First-principles data

## AlOs2Ta in Fm-3m, (110) surface plane, slab thickness = 4.4 Å
DFT (PBE) results
density of states within about 0.2 eV of the Fermi energy: 0.893 states/eV per atom

## Si2TiZr in P21/m, (010) surface plane, slab thickness = 5.5 Å
BLYP results
density of states within about 0.2 eV of the Fermi energy: 0.537 states/eV per atom

## rutile vanadium dioxide in P42/mnm
DFT (PBE) results
density of states within about 0.2 eV of the Fermi energy: 0.513 states/eV per atom
spin polarization near EF: 96.63 %
maximum local spin moment: 1.051 μB

## CoFe3 in Cmmm
DFT-LDA results
density of states within about 0.2 eV of the Fermi energy: 0.937 states/eV per atom
average Fermi velocity: 3.048 10⁵ m/s
spin polarization near EF: -9.93 %
maximum local spin moment: 2.416 μB

## CoNiSi4 in R-3m
r2SCAN+rVV10 results
density of states within about 0.2 eV of the Fermi energy: 0.168 states/eV per atom

## Ag3Pd in Pnnm, (100) surface plane, slab thickness = 10.0 Å
optB86b-vdW results
density of states within about 0.2 eV of the Fermi energy: 0.348 states/eV per atom

## ReRu in R-3m, (11-20) surface plane, slab thickness = 5.4 Å
LDA (VWN) results
density of states within about 0.2 eV of the Fermi energy: 0.870 states/eV per atom

## Ru2CoNi in Pmmm, (110) surface, 6.3 Å film
DFT (PBE) results
density of states within about 0.2 eV of the Fermi energy: 1.259 states/eV per atom
spin polarization near EF: 3.53 %
maximum local spin moment: 1.257 μB

## HfN2Ti3 in Amm2
DFT (PBEsol) results
density of states within about 0.2 eV of the Fermi energy: 0.475 states/eV per atom

## TaP (tantalum phosphide) in P-6m2, (11-20) surface plane, slab thickness = 8.2 Å
DFT (PBEsol) results
remark: doubtful
density of states within about 0.2 eV of the Fermi energy: 0.479 states/eV per atom

## AlCTa2 in R-3m, (11-20) surface plane, slab thickness = 7.7 Å
MS2 results
density of states within about 0.2 eV of the Fermi energy: 0.567 states/eV per atom

## GaGeMn in P4/nmm, (100) surface plane, slab thickness = 3.9 Å
r2SCAN meta-GGA results
density of states within about 0.2 eV of the Fermi energy: 0.481 states/eV per atom
spin polarization near EF: -2.40 %
maximum local spin moment: 3.848 μB